Computed values

crystal & system & theory & remark & result \\
\hline
the aqueous cleavage of the B-N bond of B(NH2)2-NHB(NH2)2 (a cluster model of boron nitride) by HF2⁻ & 3 further explicit waters, etchant at 1 mol/L, associative path & ωB97M-V/C-PCM//B3LYP-D4 & this method missed its lab check & relative free energy of the product complex (PC) at 25 °C, with the sum of the isolated reactants set to zero -4.9 kJ mol⁻¹ \\
ZrO$_2$(-111) (monoclinic, clean surface) & C atom (in CH3O; bonded to 3 H and O) of reacted SiMe3(OMe) (split into C3H9Si (on O) and CH3O (on Zr)), coverage 0.75 per nm² & r2SCAN+rVV10 & other products may be lower & C-H bond length (min) 1.09 Å; largest bonded C–H distance 1.10 Å; C–O bond length 1.41 Å; Δz above the uppermost heavy atom of the adsorbate-free surface 1.4 Å \\
non-crystalline In-Zn oxide of metal composition In:Zn = 1:1 & O atom (bonded to 3 In; 3.14 Å from the defect) at an O vacancy (charge +2; the missing O was bonded to 2 In and 2 Zn; nearest metals In at 2.1 Å, In at 2.2 Å, Zn at 2.4 Å, Zn at 2.7 Å and Zn at 3.3 Å) & LAK on r2SCAN geometries & such values missed their lab check; a learned potential made the glass; the sign means little, as η is near 1 & NQCC C_Q for ¹⁷O 3.28 MHz \\
bare W(110) plus 14.2 F/nm² & one impact of a neutral 15 eV Ar atom, incident along the normal, aimed at a point 0.1 Å from the highest atom, which is F, on a line that passes 0.08 Å from F 1.6 Å above the top and 1.37 Å from W at the top, slab at 0 K, depths below the host's highest atom, negative above it & r2SCAN molecular dynamics & one trajectory, not a mean & lattice kinetic energy of the slab at time 1.3 fs 0.00 eV; lattice kinetic energy of the slab at time 8.9 fs 0.00 eV; lattice kinetic energy of the slab at time 16.6 fs 0.10 eV; lattice kinetic energy of the slab at time 24.6 fs 2.88 eV; lattice kinetic energy of the slab at time 26.4 fs 4.04 eV; lattice kinetic energy of the slab at time 57.4 fs 8.33 eV \\